DFT results

r2SCAN+rVV10 gives Fm-3m Li2O(111) on Pnma NdBO3(011) a work of separation of 1.31 J/m², a shortest distance across of 1.81 Å and an interface dipole of -0.65 eV.

r2SCAN+rVV10 gives P-42<sub>1</sub>m AgYTe<sub>2</sub>(001) on a Pa-3 MgTe<sub>2</sub>(100) substrate a work of separation of 0.71 J/m², a shortest distance across of 2.93 Å and an interface dipole of -0.15 eV.

r2SCAN+rVV10 gives RuAl(110) on ZrO2(001) (baddeleyite structure) (remark: this method failed a lab check: a work of adhesion's change between two substrates) a work of separation of 1.87 J/m², a work of adhesion (at most twice the metal's surface energy) of 1.87 J/m² and a contact angle of 108 degrees.

r2SCAN+rVV10 predicts that P4/nmm LaOF(001) on an I4/mmm Ca<sub>4</sub>Bi<sub>2</sub>O(001) substrate has a work of separation of 0.98 J/m², a shortest distance across of 2.18 Å and an interface dipole of -0.06 eV.

r2SCAN+rVV10 gives P4/mmm FePt(001) on I41/a CaMoO4(001) (remark: this method failed a lab check: work of separation) a work of separation of 1.46 J/m².

r2SCAN+rVV10 gives P63/mmc Pt2Si3(10-10) on Pnma Sb2Se3(100) (remark: this method failed a lab check: work of separation) a work of separation of 0.67 J/m².

r2SCAN+rVV10 gives R-3 La<sub>4</sub>Ti<sub>3</sub>O<sub>12</sub>(10-14) on an I4mm BaSrTi<sub>2</sub>O<sub>6</sub>(110) [perovskite (100)] substrate a work of separation of 1.69 J/m², a shortest distance across of 1.84 Å and an interface dipole of -1.32 eV.

r2SCAN+rVV10 predicts that Cu(111) on BaO-terminated BaTiO<sub>3</sub>(001) (remark: this method failed a lab check: a work of adhesion's change between two substrates) has a work of separation of 0.61 J/m², a work of adhesion (at most twice the metal's surface energy) of 0.61 J/m² and a contact angle of 132 degrees.

r2SCAN+rVV10 predicts that W(110) on B-terminated ScB<sub>2</sub>(11−21) has a work of separation of 5.25 J/m², a work of adhesion (at most twice the metal's surface energy) of 5.25 J/m², a contact angle of 70 degrees and a spacing of 1.53 Å.

r2SCAN+rVV10 gives I4/mmm NbPd<sub>3</sub>(001) on a F-43m TiPtGe(100) substrate (remark: this method failed a lab check: work of separation) a work of separation of 3.50 J/m².

r2SCAN+rVV10 predicts that P-4m2 AlInP<sub>2</sub>(112) [zincblende (110)] on a P2<sub>1</sub>/c SrNb<sub>2</sub>O<sub>6</sub>(010) substrate has a work of separation of 0.68 J/m², a shortest distance across of 1.83 Å and an interface dipole of 1.09 eV.

r2SCAN+rVV10 gives Ama2 Sr2GeSe4(010) on C2221 BaNb2O6(010) a work of separation of 1.22 J/m², a shortest distance across of 2.42 Å and an interface dipole of -0.46 eV.